Computed values

WSi2O6 (C2/c), Fe substituting for W, 1 in 4 by OFR2 -> net magnetic moment of the simulation cell (spin only) 4 μ_B, maximum site-projected spin moment 3.865 μ_B
LiRuF6 (No. 149), neutral F vacancy (V_F), 24-atom simulation cell by r²SCAN -> net magnetic moment of the simulation cell (spin only) 8 μ_B, maximum site-projected spin moment 2.153 μ_B
trigonal lithium metaniobate, neutral Li-on-Nb antisite defect (Li_Nb), 40-atom simulation cell by PBEsol -> net magnetic moment of the simulation cell (spin only) 4 μ_B, maximum site-projected spin moment 0.762 μ_B
Cu3Au-type MnNi3, Si incorporated on the Ni sublattice (Si_Ni), 1 of 24 replaced by PBEsol (remark: doubtful) -> net magnetic moment of the simulation cell (spin only) 35.92 μ_B
YUO4 (No. 141), neutral Li at an interstitial site (Li_i), 24-atom simulation cell by LDA+U -> net magnetic moment of the simulation cell (spin only) 5 μ_B, maximum site-projected spin moment 1.541 μ_B
MgGeSn2O6 (No. 146), Ga incorporated on the Sn sublattice (Ga_Sn) (site 2 of 2), 1 of 8 replaced by LDA -> net magnetic moment of the simulation cell (spin only) 0.998 μ_B, maximum site-projected spin moment 0.208 μ_B
In3GaP2As2 (No. 115), neutral Ga-on-As antisite defect (Ga_As) (site 3 of 3), 32-atom simulation cell by PBEsol+D3(BJ) (remark: doubtful) -> net magnetic moment of the simulation cell (spin only) 0.410 μ_B, maximum site-projected spin moment 0.061 μ_B
Cs5CuBi2 (R-3m), neutral Bi vacancy, 32-atom cell by PBEsol (remark: doubtful) -> net magnetic moment of the simulation cell (spin only) 0.492 μ_B, maximum site-projected spin moment 0.019 μ_B
monoclinic lanthanum orthovanadate, In incorporated on the vanadium sublattice (In_V), dopant: In, 12.5% by r²SCAN -> net magnetic moment of the simulation cell (spin only) 2 μ_B, maximum site-projected spin moment 0.792 μ_B
In7GaTe2Se6 (No. 156), neutral Ga-on-Se antisite defect (Ga_Se) (site 6 of 6), 48-atom simulation cell by r²SCAN+rVV10 -> net magnetic moment of the simulation cell (spin only) 1 μ_B, maximum site-projected spin moment 0.181 μ_B
Sr2ScSbO6 (No. 87), neutral Sb-on-Sr antisite defect (Sb_Sr), 30-atom simulation cell by PBEsol (remark: doubtful) -> net magnetic moment of the simulation cell (spin only) 0.500 μ_B, maximum site-projected spin moment 0.111 μ_B
ζ-diniobium pentoxide, Pt incorporated on the Nb sublattice (Pt_Nb), 1 of 8 replaced by TASK -> net magnetic moment of the simulation cell (spin only) 1 μ_B, maximum site-projected spin moment 0.601 μ_B